Computed values

Crystal & Symmetry & System & Functional & Remark & Calculated band gap [eV] & experimental value \\
\hline
ordered Hg$_{0.25}$Cd$_{0.75}$S$_{0.75}$Te$_{0.25}$ & P3m1 & - & SCAN & - & 0.0 & - \\
HfPd$_{2}$O$_{6}$ & P$\bar{3}$1m & - & HSE06 & - & 2.8 & - \\
Cu2ZnSnSe3Te & Cm & - & r2SCAN & - & 0.0 & - \\
Hf$_{4}$CrC$_{2}$Te & P$\bar{6}$m2 & using the Hf$_{4}$AlC$_{2}$Te cell parameters & PBEsol+DMFT & - & 0.0 & - \\
MgPbSSe & P$\bar{6}$m2 & +1.6% (0001) biaxial strain & LDA & - & 0.6 & - \\
BaScAl$_{2}$O$_{6}$ & R$\bar{3}$ & - & PBEsol & - & 0.0 & - \\
ZnMoO$_{3}$ & R3c & - & r2SCAN & - & 0.0 & - \\
phosphorus trifluoride & Ama2 & at p = 2 GPa & evGW0@PBEsol & - & 10.1 & - \\
YScRh$_{2}$Te$_{2}$ & P$\bar{4}$m2 & - & evGW@r²SCAN & - & 0.6 & - \\
TlHCl$_{2}$ & P2$_{1}$/m & - & vdW-DF-cx & doubtful: it relaxed to a cell whose proportions differ from the given one's by over 8% & 3.6 & - \\
AlB$_{5}$N$_{6}$ & P3m1 & -3.6% (10$\bar{1}$0) biaxial strain & r2SCAN & - & 3.9 & - \\
TiCoRhSi & Cmmm & - & MVS & - & 0.0 & - \\
B-Nb2O5 & C2/c & - & HSE06 & - & 4.1 & Nb2O5 (phase not stated): band gap = 3.4 eV (n-type) \\
NbMo3Se7Te & P3m1 & -1% biaxial strain in the (0001) plane & PBEsol+DMFT & - & 0.0 & - \\
ZrAl$_4$GeS$_{10}$ & #38 & - & MN12-SX & - & 1.2 & - \\
cesium bifluoride & P6$_{3}$/mmc & - & HSE06 & - & 8.0 & - \\